Computed values

Within transition-state theory with Eckart tunneling on PW6B95-D3(BJ)//ωB97X-D3(BJ), gas-phase abstraction from SiCl(CH3)3 by CH3 to form SiCl(CH2)(CH3)2 and CH4 is found to have a log10 of the rate constant in cm³ molecule⁻¹ s⁻¹ (100 °C, high-pressure limit) of -17.6, a log10 of the rate constant in cm³ molecule⁻¹ s⁻¹ (200 °C, high-pressure limit) of -16.7, a log10 of the rate constant in cm³ molecule⁻¹ s⁻¹ (300 °C, high-pressure limit) of -16.1 and a log10 of the rate constant in cm³ molecule⁻¹ s⁻¹ (400 °C, high-pressure limit) of -15.6.
S on Si's site next to S on Si's site in diamond cubic Si in Fd-3m (in its lowest form at each charge) was studied in HSE06 hybrid DFT, where its change in formation energy at a hydrostatic volume change of -1.5% (charge +2, Fermi level at the valence band top) equals 10 meV, its change in formation energy at a hydrostatic volume change of +1.5% (charge +2, Fermi level at the valence band top) equals -12 meV, its change in formation energy at -2% biaxial strain in the (001) plane in the most favourable orientation (charge +2, Fermi level at the valence band top) equals 178 meV, its change in formation energy at +2% biaxial strain in the (001) plane in the most favourable orientation (charge +2, Fermi level at the valence band top) equals 290 meV, its change in formation energy at -1% strain under uniaxial stress along [110] in the most favourable orientation (charge +2, Fermi level at the valence band top) equals 80 meV and its change in formation energy at +1% strain under uniaxial stress along [110] in the most favourable orientation (charge +2, Fermi level at the valence band top) equals 2 meV.
Within PBEsol ΔSCF on r2SCAN+rVV10 geometries, a surface O atom (bonded to Ta, and to Ta of the adsorbate; 1.3 Å below the adsorbate-free surface's top heavy atom) beside the adsorbed product of the step O-H* + Ta(NtBu)(NEt2)3 → O-Ta(NtBu)(NEt2)2* + HNEt2 on amorphous Ta2O5 with a surface OH density of 4.7 nm⁻² (surface concentration Γ = 0.79 nm⁻²) (remark: its lab check passed, but had no case like this; one small patch, and a learned potential made the glass; the surface is metastable, as it has a lower form; the product may have lower forms) is found to have a core-level O 1s binding energy (from the vacuum level of the adsorbate-free surface, calibrated to one measured line) of 534.39 eV and a core-level O 1s binding-energy shift (relative to the substrate's own line) of -0.95 eV.
Within r2SCAN+rVV10, the reaction SiH2Cl2 → SiH2Cl* + Cl* (dissociative adsorption) on bare Re(0001) surface (in-plane supercell area 1.05 nm²) (remark: this method missed its lab check on barriers; a lower path may exist) is found to have an activation barrier (from the adsorbed state) of 0.37 eV, a transition-state energy (relative to the separated reactants) of -2.64 eV and a reverse barrier of 0.94 eV.
Within HSE06 ΔSCF on r2SCAN+rVV10 geometries, a surface Al atom (bonded to 5 O; 2.5 Å below the adsorbate-free surface's top heavy atom) beside intact adsorbed RuCp2 on bare amorphous Al2O3 (coverage 0.90 per nm²) (remark: its lab check passed, but had no case like this; one small patch, and a learned potential made the glass; its calibration, in a metal, may not carry over; a bond of the surface opens) is found to have a core-level Al 2p3/2 binding energy (from the vacuum level of the adsorbate-free surface, calibrated to one measured line) of 80.15 eV.
Within HSE06 hybrid DFT, an In atom (bonded to 5 O at 2.06 to 2.25 Å; 2.8 Å from the defect's centre; 0.3 Å into the amorphous SiO2 from the interface) at a Ga vacancy with added H (charge +2; spin moment 2 μB; 2.2 Å into the amorphous InGaZnO4 from the interface) in a stack of amorphous SiO2 on amorphous InGaZnO4 (model 2) (remark: one small model of the interface; includes a wider rearrangement of the stack; atoms move off their sites) is found to have an intrinsic-atomic-orbital (IAO) charge of In (ground state) of 1.33 e.
Within r2SCAN-D4/SMD//B3LYP-D4, Si-C bond oxidation of Si(OH)2F-CH2SiH3 (cluster model for SiC or SiCO) by aqueous H2SO5 (3 more explicit waters, c(etchant) = 1 mol/L, etchant preassembled, oxidation in multiple steps) (remark: this method missed its lab check) is found to have a Gibbs energy of the reactant complex relative to the separated reactants (25 °C) of 15.9 kJ/mol, a Gibbs energy of the first transition state relative to the separated reactants (Si-O forms and H transfer, 25 °C) of 55.9 kJ/mol, a Gibbs energy of the intermediate relative to the separated reactants (adduct, 25 °C) of 52.4 kJ/mol, a Gibbs energy of the second transition state relative to the separated reactants (C-O forms, Si-C breaks, O-O breaks and 2 H transfers, 25 °C) of 80.9 kJ/mol and a Gibbs energy of the product complex relative to the separated reactants (25 °C) of -292.0 kJ/mol.
Within binary-encounter-Bethe (BEB) theory on G0W0 levels//ωB97X-D3(BJ), gaseous MoH(CO)5 (name: pentacarbonylhydridomolybdenum) (remark: not checked against measurements) is found to have a total electron-impact ionization cross section at 70 eV of 20.8 Å², a total electron-impact ionization cross section at 100 eV of 20.9 Å², a total electron-impact ionization cross section at 200 eV of 17.5 Å², a total electron-impact ionization cross section at 500 eV of 10.8 Å² and a total electron-impact ionization cross section at 1000 eV of 6.65 Å².